Crystal; Symmetry; Functional; Remark; Transverse elastic wave velocity in the polycrystal [km s⁻¹]; Elastic Debye temperature θD [K]
BeHgS2; Cm, monoclinic; PBEsol; -; 2.326; 290.9
Pd9Ag2Au; P-3m1; EAM (force field); -; 1.853; 251.7
Hf2PbGeO8; Cmmm, orthorhombic; PBEsol; -; 3.232; 469.4
AuAsO2; P21/m, monoclinic; r²SCAN; doubtful: it relaxed to a cell whose proportions differ from the given one's by over 8%; 1.180; 157.2
MnPd5; P4/mmm, tetragonal; PBEsol; not the ground state; 2.285; 314.4
MnInAl2; I4/mmm, tetragonal; HSE06; -; 2.413; 304.4
Hf2ZrTi6CN2; Cm, monoclinic; PET-OMat-S (machine-learned potential); -; 3.155; 421.8
Rh2InSn3; Fmm2, orthorhombic; MACE-MPA-0 (machine-learned potential); -; 2.166; 265.3
NbW4TiC6; P-6m2, hexagonal; PBEsol; -; 3.989; 603.4
ordered Rb0.2Cs0.2K0.6F; Cm, monoclinic; HSE06; -; 2.097; 248.8
LaTiC; Pmmn; PBEsol; -; 2.415; 294.1
AgScZr2; Pmm2, orthorhombic; PBEsol; -; 2.361; 286.0
Ca4BiTeSBr; I-4m2, tetragonal; BEEF-vdW; -; 2.342; 246.0
HfPtSi; Imm2, orthorhombic; PBEsol; -; 2.528; 332.5
Sc2C3N6; C2/m, monoclinic; PBEsol; -; 4.407; 664.4
Ca2Nb2O7; Cmc21, orthorhombic; PBEsol; -; 3.579; 506.8